Simulation summary

| Compound | Symmetry | Case | Method | Remark | Result |
|---|---|---|---|---|---|
| HfO2 | - | recoiling O atom, monoclinic baddeleyite structure, axes a < b < c, β = 99°, bonded to 4 Hf, 192-atom cell at 0 K, kicked about 3° off [100], 61° from pointing at a bonded neighbour, on a line that passes 1.1 Å from the O atom 2.8 Å ahead, one trajectory after a recoil of 42.8 eV | r2SCAN meta-GGA | not checked against measurements | E_stored (relaxed defect configuration) 5.59 eV |
| GaInO4Zn | - | O primary knock-on atom (PKA), layered, Ga/Zn ordering, b < a < c, PKA with 2 Ga and 2 Zn nearest neighbours, 182 atoms, 0 K, fired about 3° off the backward direction of one bond, 62° from the closest bond, 102° from [001], track passing 1.0 Å from the O atom 4.2 Å ahead, one simulation of a 15.7 eV kick | PBEsol on r²SCAN geometries | not checked against measurements | E_stored (relaxed defect configuration) 5.31 eV |
| InP | F-43m, cubic | In primary knock-on atom (PKA), struck atom bonded to 4 P, 17.2 eV transferred, single event, 144 atoms per cell, 0 K, initial momentum along [-1 -0.72 0.65], 11° off the direction to a bonded atom, P lying 2.5 Å downrange at a lateral offset of 0.5 Å | r2SCAN meta-GGA | not checked against measurements | E_stored (relaxed defect configuration) 6.05 eV |
| BN | - | recoiling B atom, hexagonal BN structure, bonded to 3 N, 192-atom cell at 0 K, at r2SCAN+rVV10's lattice, kicked about 3° off [0001], 88° from pointing at a bonded neighbour, on a line that passes 0.2 Å from the N atom 3.2 Å ahead, one trajectory after a recoil of 39.1 eV | HSE06 on r²SCAN geometries | not checked against measurements | E_stored (relaxed defect configuration) 9.41 eV |
| MoS2 | - | S primary knock-on atom (PKA), 2H polytype, 3-fold Mo-coordinated, 150-atom supercell at 0 K, r2SCAN+rVV10 lattice constants, recoil ~3° off a bond axis, pointing towards that neighbour, 3° from the nearest bond direction, 47° from the c axis, impact parameter 0.1 Å to the Mo atom 2.4 Å ahead, single trajectory at a 24.8 eV recoil | HSE06 on r²SCAN geometries | not checked against measurements | E_stored (relaxed defect configuration) 6.08 eV |
| S2W | - | S primary knock-on atom (PKA), 2H, bonded to 3 W, 150 atoms at 0 K, r2SCAN+rVV10 lattice, kick [-0.11 -0.89 1 -0.55], 104° off bond, 1.1 Å impact parameter with the S atom 4.7 Å ahead, one run after a 15.7 eV kick | r2SCAN meta-GGA | not checked against measurements | E_stored (relaxed defect configuration) 7.23 eV |
| Se2W | - | W primary knock-on atom (PKA), 2H, PKA with 6 Se neighbours, 150 atoms, T = 0 K, r2SCAN+rVV10 lattice, direction [-0.32 1 -0.68 -0.47], 16° from the closest bond vector, passing 0.7 Å from the Se atom 2.4 Å ahead, one run with E_PKA = 29.7 eV | PBEsol on r²SCAN geometries | not checked against measurements | E_stored (relaxed defect configuration) 8.11 eV |
| InGaAs2 | - | recoiling Ga atom, CuAu-ordered zinc blende structure, bonded to 4 As, 144-atom cell at 0 K, kicked along [-0.41 -1 -0.02], 41° from pointing at a bonded neighbour, on a line that passes 1.3 Å from the As atom 4.7 Å ahead | r²SCAN molecular dynamics | not checked against measurements | E_stored (relaxed defects, E_PKA = 24.8 eV) 5.21 eV |
| GaSb | F-43m, cubic | Ga primary knock-on atom (PKA), 11.9 eV PKA bonded to 4 Sb, 144-atom supercell, 0 K, recoil along [1 1 0.17], 28° from the direction to a bonded neighbor, impact parameter 0.5 Å relative to the Ga atom 4.3 Å ahead, single trajectory | r2SCAN meta-GGA | not checked against measurements | E_stored (relaxed defect configuration) 4.66 eV |
| AlAs | F-43m, cubic | As primary knock-on atom (PKA), struck atom bonded to 4 Al, 17.2 eV transferred, single event, 144 atoms per cell, 0 K, initial momentum along [0.17 -1 0.01], 48° off the direction to a bonded atom, Al lying 4.4 Å downrange at a lateral offset of 1.6 Å | RPBE on r²SCAN geometries | not checked against measurements | E_stored (relaxed defect configuration) 7.19 eV |
| GaN | P63mc | recoiling Ga atom, wurtzite structure, bonded to 4 N, 192-atom cell at 0 K, kicked along [0.91 -0.22 -0.69 -1], 48° from pointing at a bonded neighbour, on a line that passes 0.9 Å from the N atom 4.5 Å ahead, one trajectory after a recoil of 29.7 eV | HSE06 on r²SCAN geometries | not checked against measurements | E_stored (relaxed defect configuration) 11.37 eV |
| Sb2Te3 | - | Te primary knock-on atom (PKA), tetradymite structure, primary knock-on with 6 Sb bonds, 140 atoms at 0 K, r2SCAN+rVV10 cell, initial momentum along [-0.35 1 -0.65 0.03], 36° from the nearest bonded neighbour, 0.9 Å impact parameter on the Te atom 4.2 Å ahead | r²SCAN molecular dynamics | not checked against measurements | E_stored (relaxed defects, E_PKA = 10.9 eV) 1.11 eV; E_stored (relaxed defects, E_PKA = 11.9 eV) 1.10 eV |